Calculated properties

indium zinc oxide (amorphous, 2 In per 1 Zn), O atom (bonded to 2 In and 2 Zn; 3.45 Å from the defect) at interstitial H (charge +1; as a hydroxyl; nearest metals Zn at 2.7 Å, In at 2.7 Å, In at 2.9 Å, Zn at 3.0 Å and In at 3.2 Å)
functional: HSE06 on r2SCAN geometries
remark: such values missed their lab check; a learned potential made the glass
nuclear quadrupole coupling constant C_Q of ¹⁷O: 3.49 MHz

gas-phase reaction WCl5 + SiH(NH2)3 → WHCl4 + SiCl(NH2)3, second reactant: a molecular model of a hydride on nitride; surface modeled: silicon nitride
functional: CCSD(T)//ωB97X-D3(BJ)
remark: not checked against measurements; strong spin-orbit coupling is left out
heat of reaction ΔH at 298 K: -30.7 kJ mol⁻¹

α-cristobalite SiO2(101) with 4.9 F per nm², etch step (*O)2SiF2 + HCl(g) → (*O)SiClF2 + *OH (HCl breaking the Si-O back bond; once the site has reacted with 1 HF), 1.63 nm² cell
functional: r2SCAN+rVV10
remark: charges from the smooth valence density
total Bader charge Q of the gas-derived atoms in the TS structure: -0.04 e
Bader charge summed over all atoms from the incoming gas in the adsorbed-product configuration: -0.04 e

Y in place of Hf paired with a vacancy of O at the 180° domain wall on (010) in polar orthorhombic (Pca21) Hf0.5Zr0.5O2, with the tetragonal pattern kept and the polar layers in register, cations ordered in planes that alternate along c, charge +1, defect at (0, 0, 0) and (0.25, -0.25, 0.25) of the non-polar parent's cell, 3-fold O site, one defect per 53 Å² of wall, wall moving with oxygen staying in its cation tetrahedron
functional: r2SCAN+rVV10
remark: not checked against measurements
DW migration barrier, defect-free, same wall area: 0.141 eV

gallium zinc oxide (amorphous, 2 Ga per 1 Zn), O atom (bonded to 2 Ga and 1 Zn; 3.17 Å from the defect) at interstitial H (charge +1; as a hydroxyl; nearest metals Zn at 2.2 Å, Zn at 2.4 Å, Zn at 2.5 Å, Ga at 2.7 Å and Zn at 2.9 Å)
functional: HSE06 on r2SCAN geometries
remark: such values missed their lab check; a learned potential made the glass
nuclear quadrupole coupling constant C_Q of ¹⁷O: 6.06 MHz

protonolysis reaction WCl₅ + (CH₃)₂NNH₂ → W(CH₃N(CH₃)NH)Cl₄ + HCl in the gas phase
functional: transition-state theory with Eckart tunneling on r2SCAN-D4//ωB97X-D3(BJ)
remark: the same calculation in ωB97M-V missed its lab check on rates; overstated, as the saddle lies below the reactants; strong spin-orbit coupling is left out
log₁₀ of the rate coefficient in cm³ molecule⁻¹ s⁻¹ at 100 °C in the high-pressure limit: -10.5
log₁₀ of the rate coefficient in cm³ molecule⁻¹ s⁻¹ at 200 °C in the high-pressure limit: -11.5
log₁₀ of the rate coefficient in cm³ molecule⁻¹ s⁻¹ at 300 °C in the high-pressure limit: -12.2
log₁₀ of the rate coefficient in cm³ molecule⁻¹ s⁻¹ at 400 °C in the high-pressure limit: -12.6

In-Ga-Zn oxide (amorphous, 1:2:1 metal atomic ratio), O atom (neighbours Ga at 1.84 Å (which has 3 O), Zn at 1.96 Å (4 O), In at 2.23 Å (6 O); 3.27 Å from the defect) at an O vacancy (charge +1; the missing O was bonded to 2 In and 1 Ga; nearest metals Ga at 1.9 Å, In at 2.2 Å, In at 2.3 Å, Zn at 2.9 Å and In at 3.7 Å)
functional: LAK on r2SCAN geometries
remark: a learned potential made the glass; this form is never the stable one in HSE06
local s spin magnetization inside the PAW sphere: 0.004 electrons
p-projected spin density integrated over the atomic PAW sphere: 0.043 electrons

RhCl(PF₃)₂* + BH₂* → Rh(PF₃)₂* + BH₂Cl* on Rh(111)
functional: r2SCAN+rVV10//rev-vdW-DF2
remark: the same calculation in rev-vdW-DF2 missed its lab check; the slab's lower magnetic state isn't used; further bonds break past the saddle
reaction barrier referenced to the separately adsorbed reactants: 0.62 eV

unsupported (111) nanosheet comprising 5 cationic layers of orthorhombic Pca21-ZrO$_2$, bulk P ∥ c, 1×2 cell, 3 × [F⁻(ads) on the +P face, substitutional F_O on the −P face] per 92 Å² cell
functional: r2SCAN+rVV10
remark: not checked against measurements
polar displacement at the film centre normalised to bulk, projected on the bulk polarisation direction: 127 %
magnitude of the in-plane cation–anion polar displacement at the film center: 0.280 Å
surface-normal component of the polar displacement at mid-thickness (cations vs. anions, toward the positive face): 0.242 Å

a free-standing (100) film of 6 cation layers cut from antipolar orthorhombic (Pbca) HfO2, indexed on a 10.0 × 5.2 × 5.0 Å cell, with 3 H2O taken up on each face per 26 Å² cell
functional: r2SCAN on r2SCAN+rVV10 geometries
remark: the same calculation in r2SCAN+rVV10 missed its lab check
γ$_{surf}$ (mean of both faces, relative to the crystal and free H2O at 0 K): -0.48 J m⁻²
reaction energy per H$_2$O taken up by the bare film (negative if exothermic): -1.417 eV

TS3 for Y–O cleavage by H$_3$PO$_4$ in the Y$_2$O$_3$ cluster model Y(OH)F(H$_2$O)-OY(OH)$_2$(H$_2$O) in aqueous solution, 3 further explicit waters, etchant at 1 mol/L, a path on which the metal first binds the new group; at this point: H transfer
functional: ωB97M-V/SMD//B3LYP-D4
Y(central)–O(leaving) Wiberg index: 0.24
net atomic charge of the yttrium centre from intrinsic atomic orbitals: 1.43 e
intrinsic atomic orbital (IAO) charge of the departing oxygen: -0.76 e

the gas-phase dissociation GeFCl3⁺ → GeFCl2 + Cl⁺
functional: ωB97M-V//ωB97X-D3(BJ)
remark: not checked against measurements
dissociation energy D_0: 5.16 eV